Computed values

Q: What does optB88-vdW give for NbWSi2C4 [P3m1, #156]?
A: The average DOS within approximately ±0.4 eV of the Fermi level is 0.375 states/eV per atom.

Q: What does rev-vdW-DF2 give for substitutional Ba on the Ti site (Ba(Ti)) in CaTi2O4 [Cmcm, #63] (1 in 12)?
A: The average DOS within approximately ±0.4 eV of the Fermi level is 0.396 states/eV per atom.

Q: What does LDA give for the (101) surface of Y4ZnAl [P4/mmm] (10.1 Å film)?
A: The work function Φ is 3.1 eV.

Q: What does PET-OMAD-S (machine-learned potential) give for MgPdAu6 [Fmmm]?
A: The min. optical phonon freq. at Γ (imag. as negative) is 62.95 cm^-1.

Q: What does MACE-MPA-0+D3(BJ) (machine-learned potential) give for stannite Ag2ZnSnS4?
A: The ΔHf is -0.4 eV/atom.

Task: estimate the HSE06 result for a thin (110)-oriented layer of Ti2TaMo3 (about 9 Å thick).
Answer: computed band gap Eg 0.0 eV

Task: estimate the r2SCAN result for a neutral Ge vacancy defect (Vac(Ge)) (next to 4 Ge, 5 Pd and 1 Zr) in ZrPd3Ge3Si [Pm, #6] (32-atom cell, from the pure elements).
Answer: ΔEf 0.4 eV

Task: estimate the r2SCAN result for a (11-20) slab of Cr2HfVN4 [R3m, #160] (4.5 Å film) (remark: doubtful).
Answer: E_vac − E_VBM 3.8 eV